Simulation summary

1. Ti2NbVSe8 [Pmmm]: r2SCAN electronic density of states near the Fermi level (within about 0.4 eV) 0.451 states/eV per atom, near-EF spin polarization 48.30 %, largest single-site spin moment (m_max) 1.587 μB
2. Hf3CN2 [C2/m], C2/m order with 50% unlike pairs: AM05 electronic density of states near the Fermi level (within about 0.4 eV) 0.255 states/eV per atom
3. ZrWMo2Se2Te6 [Pm], P = 2 GPa: LDA electronic density of states near the Fermi level (within about 0.4 eV) 0.432 states/eV per atom
4. KCo2In9 [P6/mmm]: r2SCAN electronic density of states near the Fermi level (within about 0.4 eV) 0.289 states/eV per atom
5. Ga2ScB3P6 [P3m1]: PBEsol (remark: doubtful) electronic density of states near the Fermi level (within about 0.4 eV) 0.239 states/eV per atom
6. Al2NCl [P3m1], P = 8 GPa: LDA (remark: doubtful) electronic density of states near the Fermi level (within about 0.4 eV) 0.161 states/eV per atom
7. Fe [I4/mmm], -3.6% isotropic strain within the (110) plane: AM05 electronic density of states near the Fermi level (within about 0.4 eV) 1.475 states/eV per atom, highest Γ-point phonon frequency of the simulation cell 271.1 cm-1, largest single-site spin moment (m_max) 0.609 μB, energy difference ΔE with respect to the unstrained lattice 33.88 meV per atom, average in-plane stress (tensile positive) -15.54 GPa [measured: unstrained Fe (fcc, Fm-3m): ordered moment = 0.7 μB (for Fe, metastable fcc phase)]
8. Ta3WC4 [P2/m]: r2SCAN+rVV10 electronic density of states near the Fermi level (within about 0.4 eV) 0.325 states/eV per atom
9. Ta3VC4 [C2/m], R-3m-type ordering: LDA (VWN) electronic density of states near the Fermi level (within about 0.4 eV) 0.387 states/eV per atom
10. In [R-3m]: PBEsol (remark: doubtful) electronic density of states near the Fermi level (within about 0.4 eV) 0.468 states/eV per atom
11. In2PI [P3m1], P = 6 GPa: LDA electronic density of states near the Fermi level (within about 0.4 eV) 0.250 states/eV per atom
12. YScNi2Ga10 [Pmmm]: LDA electronic density of states near the Fermi level (within about 0.4 eV) 0.362 states/eV per atom
13. MoCr3O8 [Cmmm], P = 1.5 GPa: PBE electronic density of states near the Fermi level (within about 0.4 eV) 0.346 states/eV per atom, near-EF spin polarization 82.35 %, largest single-site spin moment (m_max) 2.083 μB
14. NbSSe [P-3m1], ordered, space group P-3m1, 10% unlike pairs: PBE+D3(BJ) (remark: doubtful) electronic density of states near the Fermi level (within about 0.4 eV) 0.688 states/eV per atom
15. MgCo6P4 [P-6m2]: LDA electronic density of states near the Fermi level (within about 0.4 eV) 0.578 states/eV per atom
16. Nb4CN3 [Cmm2]: SCAN electronic density of states near the Fermi level (within about 0.4 eV) 0.330 states/eV per atom
17. ordered PtGe0.375Si0.625 [Cm], constrained to the Ni8Ge3Si5 lattice: PBE electronic density of states near the Fermi level (within about 0.4 eV) 0.205 states/eV per atom
18. MnCu2 [Pnma]: PBE electronic density of states near the Fermi level (within about 0.4 eV) 0.631 states/eV per atom, largest single-site spin moment (m_max) 3.246 μB
19. Mo6CaS8 [R-3], +1.6% uniaxial strain along [0001]: PBEsol (remark: doubtful) electronic density of states near the Fermi level (within about 0.4 eV) 0.454 states/eV per atom
20. Pt3Ni5Si4 [P3m1]: PBEsol electronic density of states near the Fermi level (within about 0.4 eV) 0.421 states/eV per atom
21. HfRu2IrO8 [Pmmm]: SCAN electronic density of states near the Fermi level (within about 0.4 eV) 0.490 states/eV per atom
22. HfZr2Ti3N6 [Cm], +1.5% biaxial strain in the (001) plane: optB88-vdW electronic density of states near the Fermi level (within about 0.4 eV) 0.396 states/eV per atom
23. Pd6MoSi6 [P6/mmm]: PBE electronic density of states near the Fermi level (within about 0.4 eV) 0.441 states/eV per atom
24. Ti6AlN7 [C2/m]: r2SCAN+SOC electronic density of states near the Fermi level (within about 0.4 eV) 0.346 states/eV per atom